Computed values

crystal  symmetry  case  theory  remark  result
amorphous SiO2 with 4.1 OH per nm²  -  reaction O-H* + Ru(EtCp)2 → O-Ru(EtCp)* + EtCpH (Ru(EtCp)2 = bis(ethylcyclopentadienyl)ruthenium) at a full inhibitor layer of benzotriazole (bound by benzotriazole + OH* → C6H4N3* + H2O; 2.1 per nm²), 1.45 nm² cell, gas at 10 Pa  transition-state theory on optB88-vdW//r2SCAN+rVV10  not checked against measurements; one patch of a glass that a learned potential made; the separated products may be too high; the slab has a lower form; with estimated vibrations  Arrhenius activation energy for product desorption into the gas phase at 250 °C 1.14 eV; log10 of the rate coefficient for desorption of the gaseous product in s⁻¹ at 250 °C 6.8
adsorbed In cluster of size n = 6 on Si(111) whose top Si atoms each carry one H  -  lowest-energy structure found, unreacted with the surface  rev-vdW-DF2  the same calculation in r2SCAN+rVV10 missed its lab check; a larger cell may hold a lower, longer shape; rests on an intact structure that is metastable against reacting with the surface  dissociation energy for loss of one atom as an isolated adatom 1.56 eV; splitting energy into 4-atom + 2-atom adsorbed clusters 2.10 eV; splitting energy into 3-atom + 3-atom adsorbed clusters 2.68 eV
formation of [B(HO$_2$)$_2$(OH)$_2$]⁻ and H$_2$O from [B(HO$_2$)(OH)$_3$]⁻ and H$_2$O$_2$ in aqueous media  -  ligand, in any protonation state: peroxide  DLPNO-CCSD(T)/CBS//B3LYP-D4 plus ωB97M-V/SMD solvation with no outer waters  not checked against measurements, and ωB97M-V/SMD's mean absolute error on binding constants is 8.1 log units  logarithmic equilibrium constant log K at 25 °C 1.2
hydroxylated anatase TiO2(001), with 4.7 terminal OH per nm²  -  etch step *Ti + *OH + HF(g) + H2O(g) → *Ti-F + H2O(g) + H2O(g) (HF turning OH into H2O, with H2O as the proton's relay), 1.28 nm² cell  RPBE//r2SCAN+rVV10  not checked against measurements; other bonds change too  ΔE$_{rxn}$ (separated reactants → separated products) -0.52 eV; ΔE from separated reactants to adsorbed products, prior to desorption -0.38 eV; total desorption energy of both gaseous products -0.14 eV
MoP  P-6m2  unsupported (11-20) film with a thickness of 1.13 nm, made, 7 atomic layers thick, [1-100] transport direction, T = 300 K  PBEsol + non-self-consistent spin-orbit coupling on rescaled r2SCAN geometries  not checked against measurements; functionals differ widely on its moments  width-normalized ballistic conductance at ΔE$_F$ = -0.2 eV 5.71 G₀/nm; width-normalized ballistic conductance at ΔE$_F$ = -0.1 eV 4.56 G₀/nm; width-normalized ballistic conductance at ΔE$_F$ = +0.1 eV 4.96 G₀/nm; width-normalized ballistic conductance at ΔE$_F$ = +0.2 eV 5.58 G₀/nm
ScIr$_3$B  Pm-3m  at the r2SCAN equilibrium geometry  LAK + Boltzmann transport with a constant mean free path  the same calculation in r2SCAN missed its lab check  low-field Hall coefficient R$_0$ at T = 295 K 0.330 ×10⁻¹⁰ m³/C
the gas-phase dissociation MoCp(CO)2⁺ → MoCp(CO) + CO⁺  -  -  ωB97M-V//ωB97X-D3(BJ)  not checked against measurements; a ground state's spin is unsure  dissociation energy at 0 K 9.37 eV
gaseous trimethoxy(methyl)silane (SiMe(OMe)3)  -  Si atom (bonded to 3 O and C), gas phase, single molecule  r2SCAN ΔSCF on r2SCAN+rVV10 geometries  -  Si 2p3/2 ionization potential (IP, relative to vacuum, aligned to one experimental line) 107.31 eV; Si 2p3/2 chemical shift referenced to the silicon atom bonded to 4 H in the free SiH$_4$ molecule 0.21 eV; initial-state contribution to the Si 2p3/2 core-level shift relative to Si bonded to 4 H in gas-phase SiH$_4$ 0.39 eV; screening term in ΔE$_B$(Si 2p3/2) relative to Si bound to 4 H in SiH$_4$(g) -0.18 eV